Calculated properties

According to LAK on r2SCAN geometries, germanium (space group Fd-3m) substitutionally doped with nitrogen to 2.0×10²⁰ atoms/cm³ (0.463 atomic percent) (periodic neutral impurities, r2SCAN lattice of the undoped host, spin-orbit coupling neglected, conduction band minimum taken at the L point) (remark: not checked against measurements) has a N character of the CBM of 0.6 % and a minority-spin CBM minus majority-spin CBM of 0.008 eV.

At the r2SCAN+rVV10 level, the reaction In(CH3)3(g) + H* → In(CH3)2* + CH4(g) (exchange with a surface group; the molecule's C atom bonds to the surface group's H atom, and the rest of the molecule stays on the surface) at a surface N adatom on H-covered GaN(0001) surface with (2×2) periodicity and N adatoms (periodic surface cell, 1.05 nm²) (remark: not checked against measurements) shows an activation barrier from the adsorbed state of 1.33 eV, an apparent barrier referenced to separated reactants of 0.40 eV, a reverse activation energy from the adsorbed products of 1.53 eV and an overall energy barrier including desorption (largest rise from any state to a later one) of 1.33 eV.

According to HISS, Ru on Hf's site in monoclinic HfO2 in P21/c (net spin 1 μB at charge -3 and 0 μB at charge -4, in a metastable form at charge -3) (remark: one charge is never the lowest (negative U)) has a generalised configuration coordinate offset ΔQ between the -3 and -4 charge states of 9.31 amu^½ Å and a ΔR_max between charge states -3 and -4 of 0.95 Å.

At the DFT (LDA) level, h-BN-like ZnO with 33.3% Cd substitution on the cation sublattice, layers constrained to be planar (fully relaxed Zn32Cd16O48 supercell, one special quasi-random structure) (remark: not checked against measurements) shows an a-axis lattice constant of 3.504 Å and a lattice parameter c of 4.544 Å.

According to DFT-PBEsol, the band of the bend of SiH bonded to three Si (2 modes per cell) at the reacting site before the step Si-H* + HfCl4 → Si-HfCl3* + HCl on Si(100)-(2×1) with the dangling bond of each dimer atom saturated by H (supercell cross-section 1.2 nm²) (remark: not checked against measurements; rough, from few k-points) has an infrared band strength per cell, summed over the two in-plane axes of 580 km/mol.

At the LDA on r2SCAN+rVV10 geometries level, polar orthorhombic Pca2₁ ZrO2 with Y on an Zr site paired with a vacant O site at the 180° domain wall on (010) (tetragonal order retained and polar layers in registry across the DW, defect charge +1, sites (0, 0, 0) and (-0.25, -0.25, -0.25) of the nonpolar reference cell, O site coordination 3, 1 pair/54 Å² of DW, DW propagation by intra-tetrahedral O displacement) (remark: not checked against measurements) shows a domain-wall motion barrier without the defect, for the same wall area of 0.174 eV.

At the ωB97M-V//ωB97X-D3(BJ) level, the metathesis reaction HfF4 + SiH2Cl2 → HfClF3 + SiH2ClF in the gas phase shows an Eckart tunnelling correction κ for the highest-energy TS at 100 °C of 1, an Eckart tunnelling correction κ for the highest-energy TS at 200 °C of 1, an Eckart tunnelling correction κ for the highest-energy TS at 300 °C of 1 and an Eckart tunnelling correction κ for the highest-energy TS at 400 °C of 1.

At the LDA on r2SCAN+rVV10 geometries level, a free-standing (101) film of 6 cation layers cut from tetragonal (P42/nmc) Hf0.5Zr0.5O2 (indexed on a 3.6 × 3.6 × 5.2 Å cell, Hf and Zr in alternate planes, bare, doped with 1 La for Hf and 1 interstitial H per 45 Å² cell, dopants in the outermost cation layer) (remark: not checked against measurements) shows a dopant solution energy (H2O and hexagonal La2O3 consumed, monoclinic HfO2 formed) of -2.672 eV per La and an E_vac offset change vs. undoped film (dopant-side face − far face) of -1.24 eV.

According to B3LYP-D4/C-PCM, the transition state in the aqueous cleavage of the Ga-O bond of Ga(OH)F(H2O)-OGa(OH)2(H2O) (a cluster model of Ga2O3) by OH⁻ (3 further explicit waters, etchant at 1 mol/L, hydrolysis; at this point: Ga-O breaks) has a Ga–O distance to the leaving group of 2.724 Å and an unsigned wavenumber of the imaginary mode of 83 cm-1.

At the HSE06 on r2SCAN+rVV10 geometries level, the antipolar Pbca phase of HfO2 with Y and Ta substituted on 3.12% and 3.12% of the cation sites, respectively (fully relaxed Hf30YTaO64 supercell, one special quasi-random structure) (remark: not checked against measurements) shows an energy referenced to the polar Pca21 structure of -13.4 meV per formula unit.

According to r2SCAN on r2SCAN+rVV10 geometries, an F atom (bonded to W; accepting an H bond from O; one of 4 alike) of intact adsorbed WOF4 on α-cristobalite SiO2(101) with 4.9 single silanols per nm² (coverage 0.61 per nm²) has a ground-state Bader charge of F of -0.65 e, a final-state partial charge on F from Bader analysis, including the charge of the core hole of 0.04 e, an adsorbate Bader electron gain in the core-hole state (overstates charge transfer) of 0.07 and a highest minus lowest initial-state F 1s core-level shift (CLS) among like atoms of 0.05 eV.

At the rev-vdW-DF2 level, the reaction CH4* → CH3* + H* on Si-terminated PtSi(011) (axes b < a < c) (remark: not checked against measurements) shows a reaction energy at infinite separation of the adsorbed species of -1.07 eV.